Q: What does binary-encounter-Bethe (BEB) theory on Hartree-Fock orbitals with an ωB97M-V threshold give for gaseous Te(NMe2)(OH) (name: (dimethylamido)(hydroxo)tellurium) (remark: this method missed its lab check)?
A: The peak total electron-impact ionization cross section is 14.0 Å².

Task: estimate the PBEsol result for AlMo3 (Pm-3n, cubic) (Cr3Si-type phase, stretched in the [100] direction under uniaxial stress conditions).
Answer: true tensile stress (at 15% tensile strain) 36.4 GPa and true tensile stress (at 17.5% tensile strain) 38.6 GPa

Q: What does optB88-vdW//rev-vdW-DF2 give for the reaction AlH(CH3)2* → Al(CH3)2* + H* on Al-terminated RuAl(100) precovered with 2.5 (EtCp) per nm² (in-plane cell area 1.61 nm²) (remark: this method puts whole depositions too far uphill; the layer rearranges into a higher form than its reference, and a lower one may exist; an adsorbed state may be short-lived; the search may have missed a lower arrangement of the layer)?
A: The reaction energy (each species adsorbed separately) is 0.98 eV.

Task: estimate the r²SCAN result for a F atom occupying an O lattice site paired with a Ti atom occupying a Hf lattice site in zircon-type HfSiO4 (charge -1, Cs symmetry, local vibrational mode: the only one, mainly a stretch of Si-F, in a phonon gap).
Answer: share of the mode's kinetic energy (on the defect's F) 0.54, share of the mode's kinetic energy (on a Si 1.64 Å from the defect's F) 0.38 and angle of the motion from the c axis (for the defect's F) 63 degrees

Q: What does rev-vdW-DF2 give for cyclo[CH(SiI3)CHCHCHCH] adsorbed on Si-terminated Mo5Si3(110) (remark: this method missed its lab check on binding energies; some starts fell apart, so it may be short-lived)?
A: The harmonic free energy of adsorption at 10 Pa (200 °C) is -0.26 eV, the harmonic free energy of adsorption at 10 Pa (300 °C) is 0.08 eV and the harmonic free energy of adsorption at 10 Pa (400 °C) is 0.41 eV.

Q: What does harmonic transition-state theory on r2SCAN+rVV10//rev-vdW-DF2 give for the reaction SiH3CH3* → SiH2CH3* + H* on Si-terminated PtSi(011) (axes b < a < c) precovered with 4.4 PF3 per nm² (in-plane cell area 1.58 nm²) (remark: the same calculation in rev-vdW-DF2 missed its lab check on clean surfaces' barriers; the layer rearranges into a lower form than its reference; the layer has a lower arrangement that the search missed; counts from the reactant's rearranged layer; the search may have missed a lower arrangement of the layer)?
A: The log10 of the forward rate constant in s⁻¹ (200 °C) is 6.3, the log10 of the forward rate constant in s⁻¹ (300 °C) is 7.1 and the log10 of the forward rate constant in s⁻¹ (400 °C) is 7.6.

Task: estimate the r2SCAN on r2SCAN+rVV10 geometries result for an N atom (bonded to 2 H and C, and to Si of the surface) of intact adsorbed MeNH2 on clean NiSi(010) slab (Miller indices referred to the Pnma cell with b shortest) (adsorption density 0.89 nm⁻²) (remark: the thin slab distorts; the surface is metastable, as it has a lower form).
Answer: Bader charge of N (ground state) -1.44 e, Bader charge of N (with the core hole, counting its charge) -1.47 e and adsorbate's gain of Bader electrons with the core hole (which overstates the charge transfer) 0.43

Task: estimate the HSE06 result for a Be atom occupying a Ga lattice site paired with F in an interstitial position in GaN (lowest-energy configuration for each charge state) (remark: the pair may not be bound; a charge isn't stable at this strain; not checked against measurements).
Answer: transition level above the valence band top at +2% biaxial strain in the (001) plane (-1/-2) 1.948 eV